DFT results

monoclinic Tl2Ti2O5 (thallium titanium oxide) (C2/m), element: O, site: O3 by the Bethe-Salpeter equation for an X-ray absorption spectrum (on r2SCAN's bands) (remark: at one of O's 3 sites) → X-ray absorption cross section at the first maximum of the oxygen K edge from the Bethe–Salpeter equation 2.05 Mb
orthorhombic AgTaWO6 (silver tantalum tungsten oxide) (Ima2) by the Bethe-Salpeter equation for an X-ray absorption spectrum (on r2SCAN's bands) (remark: at one of O's 4 sites) → X-ray absorption cross section at the first maximum of the oxygen K edge from the Bethe–Salpeter equation 1.78 Mb
Tl3BO3 (P63/m) by the Bethe-Salpeter equation for an X-ray absorption spectrum (on r2SCAN's bands) → X-ray absorption cross section at the first maximum of the oxygen K edge from the Bethe–Salpeter equation 1.54 Mb
Ba3Te2O9 (P63/mmc), element: O, site: O1 by the Bethe-Salpeter equation for an X-ray absorption spectrum (on r2SCAN's bands) (remark: at one of O's 2 sites) → X-ray absorption cross section at the first maximum of the oxygen K edge from the Bethe–Salpeter equation 3.19 Mb
triclinic CdGe2O5 (P-1), element: O, site: O3 by the Bethe-Salpeter equation for an X-ray absorption spectrum (on r2SCAN's bands) (remark: at one of O's 5 sites) → X-ray absorption cross section at the first maximum of the oxygen K edge from the Bethe–Salpeter equation 2.07 Mb
triclinic ZnHPO4·H2O (P-1) by the Bethe-Salpeter equation for an X-ray absorption spectrum (on r2SCAN's bands) (remark: at one of O's 5 sites) → X-ray absorption cross section at the first maximum of the oxygen K edge from the Bethe–Salpeter equation 2.47 Mb
monoclinic Ca2Ge3O8 (C2/m) by the Bethe-Salpeter equation for an X-ray absorption spectrum (on r2SCAN's bands) (remark: at one of O's 3 sites) → X-ray absorption cross section at the first maximum of the oxygen K edge from the Bethe–Salpeter equation 1.61 Mb
huntite-type yttrium gallium borate, element: O, site: O2 by the Bethe-Salpeter equation for an X-ray absorption spectrum (on r2SCAN's bands) (remark: at one of O's 3 sites) → X-ray absorption cross section at the first maximum of the oxygen K edge from the Bethe–Salpeter equation 1.95 Mb
triclinic BiCuW2O8 (bismuth copper tungsten oxide) (P-1), element: O, site: O2 by the Bethe-Salpeter equation for an X-ray absorption spectrum (on r2SCAN's bands) → X-ray absorption cross section at the first maximum of the oxygen K edge from the Bethe–Salpeter equation 1.69 Mb
orthorhombic TbRhO3 (terbium rhodium oxide) (Pnma) by the Bethe-Salpeter equation for an X-ray absorption spectrum (on r2SCAN's bands) (remark: at one of O's 2 sites) → X-ray absorption cross section at the first maximum of the oxygen K edge from the Bethe–Salpeter equation 1.87 Mb
monoclinic Mg4ZnO5 (magnesium zinc oxide) (C2/m) by the Bethe-Salpeter equation for an X-ray absorption spectrum (on r2SCAN's bands) (remark: at one of O's 3 sites) → X-ray absorption cross section at the first maximum of the oxygen K edge from the Bethe–Salpeter equation 2.07 Mb
BiAsO4 (P21/c) by the Bethe-Salpeter equation for an X-ray absorption spectrum (on r2SCAN's bands) (remark: at one of O's 4 sites) → X-ray absorption cross section at the first maximum of the oxygen K edge from the Bethe–Salpeter equation 2.16 Mb
hexagonal Si3As2O9 (P6_3/m) by the Bethe-Salpeter equation for an X-ray absorption spectrum (on r2SCAN's bands) (remark: at one of O's 2 sites) → X-ray absorption cross section at the first maximum of the oxygen K edge from the Bethe–Salpeter equation 1.20 Mb
monoclinic Sc2Ti2O7 (scandium titanium oxide) (C2/m) by the Bethe-Salpeter equation for an X-ray absorption spectrum (on r2SCAN's bands) (remark: at one of O's 3 sites) → X-ray absorption cross section at the first maximum of the oxygen K edge from the Bethe–Salpeter equation 1.74 Mb